Computed values

CoNi3Si8 (Pm-3m, cubic)
functional: GFN1-xTB (tight binding)
average volume per atom: 14.5 Å3/atom